{"compound": "TlYbSSe", "space_group": "R3m, no. 160", "system": "(11-20)-oriented surface, 6.3 Å slab", "method": "PBE", "average nearest-neighbor distance [Å]": 2.800, "separation of the film's two opposite outermost atomic planes [Å]": 4.496, "shortest interatomic distance [Å]": 2.688}
{"compound": "PtSn2S3Se3", "space_group": "Cm, no. 8", "system": "two-dimensional crystal, 2-layer", "method": "r2SCAN+rVV10", "average nearest-neighbor distance [Å]": 2.518, "height difference Δz between the highest and lowest atoms [Å]": 9.137, "average layer spacing d_avg [Å]": 5.941}
{"compound": "Sn2SSe", "space_group": "Pmn21", "system": "(100) surface, 4.1 Å film", "method": "PBE", "average nearest-neighbor distance [Å]": 2.656, "separation of the film's two opposite outermost atomic planes [Å]": 3.251, "shortest interatomic distance [Å]": 2.607}
{"compound": "In3GaAs4", "space_group": "Cm", "system": "(010) surface, 4.2 Å film", "method": "PBEsol", "average nearest-neighbor distance [Å]": 2.502, "separation of the film's two opposite outermost atomic planes [Å]": 2.964, "shortest interatomic distance [Å]": 2.396}